According to optB88-vdW//rev-vdW-DF2, the reaction CH3OH* → CH3* + OH* on Ru(0001) precovered with 11.8 F per nm² (1.02 nm² cell) (remark: the same calculation in rev-vdW-DF2 missed its lab check on clean surfaces' barriers) has a barrier height from the adsorbed reactant to the transition state of 2.46 eV, a reverse barrier referenced to the products adsorbed separately of 1.20 eV, a transition-state level on the energy profile, with the gas-phase reactant as zero of 0.97 eV and a transition-state destabilization relative to the clean surface, both energies referenced to the gas (positive = less stable) of 0.08 eV. According to optB88-vdW//rev-vdW-DF2, the SiH3CH3* → SiH2CH3* + H* elementary reaction on Si-terminated IrSi ((011) facet, axes b < a < c) with an F precoverage of 5.1 per nm² (1.57 nm² cell) (remark: the same calculation in rev-vdW-DF2 missed its lab check on clean surfaces' barriers; it may split as it lands) has a barrier height from the adsorbed reactant to the transition state of 0.15 eV. According to optB88-vdW//rev-vdW-DF2, the dissociation step *Al(C2H5)2 → *Al(C2H5) + *C2H5 on the (110) facet of RuAl terminated by both Al and Ru (remark: the same calculation in rev-vdW-DF2 missed its lab check) has a barrier height from the adsorbed reactant to the transition state of 0.01 eV. According to r²SCAN+rVV10//rev-vdW-DF2, CH2CHCCH* → CH2CHCC* + H* on the Al-terminated Ni2Al3(10-11) surface (remark: the same calculation in rev-vdW-DF2 missed its lab check) has a barrier height from the adsorbed reactant to the transition state of 1.61 eV and a transition-state level on the energy profile, with the gas-phase reactant as zero of -2.32 eV. At the optB88-vdW//rev-vdW-DF2 level, the reaction Al(N(CH3)2)3* → Al(N(CH3)2)2* + N(CH3)2* on Al/Cu-terminated θ-CuAl2(101) (remark: the same calculation in rev-vdW-DF2 missed its lab check) shows a barrier height from the adsorbed reactant to the transition state of 0.47 eV and a transition-state level on the energy profile, with the gas-phase reactant as zero of -2.03 eV. According to rev-vdW-DF2, the dissociation step *SiFCH3 → *CH3 + *SiF on the (0001) facet of Ti5Si3 terminated by both Si and Ti (remark: this method missed its lab check; the program warned about an electronic state) has a barrier height from the adsorbed reactant to the transition state of 1.45 eV. According to optB88-vdW//rev-vdW-DF2, the surface reaction N(CH3)2_ad → CH3NCH2_ad + H_ad on Si-terminated Mo3Si(110) in the presence of 11.8 coadsorbed O per nm² (1.35 nm² cell) (remark: the same calculation in rev-vdW-DF2 missed its lab check on clean surfaces' barriers; the surface itself rearranges; the layer has a lower arrangement that the search missed) has a barrier height from the adsorbed reactant to the transition state of 1.01 eV. At the RPBE//rev-vdW-DF2 level, the surface step SiH2Cl2* → SiH2Cl* + Cl* on the Si-terminated (011) facet of MnP-structured RhSi (axis convention b < a < c) at 12.6 Si/nm² precoverage (1.58 nm² cell) (remark: the search may have missed a lower arrangement of the layer; the reactant is unbound in this method, so this means little) shows a barrier height from the adsorbed reactant to the transition state of 0.78 eV.